{"formula": "Al5N2As2Sb", "sg": "R3m, No. 160", "xc": "HSE", "formation energy per atom [eV/atom]": -0.35}
{"formula": "MgLu2Zn", "sg": "P4/mmm, No. 123", "xc": "GGA-PBEsol", "formation energy per atom [eV/atom]": -0.17}
{"formula": "Mg3Sn3S4Se2", "sg": "P3m1", "xc": "PET-OMat-S (machine-learned potential)", "formation energy per atom [eV/atom]": -0.86}
{"formula": "Al7PSb6", "sg": "I-4m2", "xc": "GGA-PBEsol", "formation energy per atom [eV/atom]": -0.16}
{"formula": "AlIn3", "sg": "P6_3/mmc, No. 194", "xc": "r²SCAN", "formation energy per atom [eV/atom]": 0.15}
{"formula": "CaAg2GaS4", "sg": "I-42m", "xc": "r²SCAN", "formation energy per atom [eV/atom]": -0.92}
{"formula": "In2Al3Sb5", "sg": "R-3m, No. 166", "xc": "GGA-PBEsol", "formation energy per atom [eV/atom]": 0.01}
{"formula": "Al7P4Sb3", "sg": "R3m, No. 160", "xc": "PBEsol+D3", "remark": "doubtful: it includes the strain energy of another functional's geometry", "formation energy per atom [eV/atom]": -0.29}
{"formula": "InSbSe3", "sg": "Cmc2_1, No. 36", "xc": "MS1", "remark": "doubtful: it includes the strain energy of another functional's geometry", "formation energy per atom [eV/atom]": -0.35}
{"formula": "Y6InSnC2", "sg": "Fm-3m, No. 225", "xc": "GGA-PBEsol", "formation energy per atom [eV/atom]": -0.68}
{"formula": "Mg4LaAg", "sg": "P4/mmm", "xc": "WC", "formation energy per atom [eV/atom]": -0.13}
{"formula": "SrCa2LaIr", "sg": "P4/mmm, No. 123", "xc": "vdW-DF", "formation energy per atom [eV/atom]": -0.36}
{"formula": "TaCoGe", "sg": "P4/nmm, No. 129", "xc": "HSE", "formation energy per atom [eV/atom]": -0.25}
{"formula": "CsSrBiBr6", "sg": "P312", "xc": "GGA-PBEsol", "formation energy per atom [eV/atom]": -1.60}
{"formula": "Heusler ScPd2Sn", "sg": "Fm-3m", "xc": "HSE", "remark": "doubtful: it includes the strain energy of another functional's geometry", "formation energy per atom [eV/atom]": -1.08}
{"formula": "MnPt2", "sg": "Immm, No. 71", "xc": "MACE-MPA-0 (machine-learned potential)", "remark": "not the ground state", "formation energy per atom [eV/atom]": -0.31}
{"formula": "PdNiB2", "sg": "Pmn2_1, No. 31", "xc": "PET-OMat-S (machine-learned potential)", "formation energy per atom [eV/atom]": -0.08}
{"formula": "HfTaTiSi6", "sg": "P2, No. 3", "xc": "r²SCAN", "formation energy per atom [eV/atom]": -0.48}
{"formula": "Pd2Te2SeS", "sg": "Pm", "xc": "AM05", "formation energy per atom [eV/atom]": -0.30}
{"formula": "TiCuZnAl", "sg": "Pmmm", "xc": "PET-OMat-S (machine-learned potential)", "formation energy per atom [eV/atom]": -0.25}
{"formula": "Al4C2SSe", "sg": "I-4, No. 82", "xc": "r²SCAN", "formation energy per atom [eV/atom]": -0.68}
{"formula": "MgMnO2", "sg": "P4/mmm, No. 123", "xc": "OFR2", "remark": "not the ground state; doubtful: it includes the strain energy of another functional's geometry", "formation energy per atom [eV/atom]": -2.06}
{"formula": "W2C", "sg": "I4/mcm, No. 140", "xc": "r²SCAN", "formation energy per atom [eV/atom]": 0.38, "experiment": "W2C (hexagonal): formation enthalpy = -26.4 kJ/mol (298 K)"}
{"formula": "TaAu2", "sg": "I4/mmm, No. 139", "xc": "LDA", "formation energy per atom [eV/atom]": -0.03}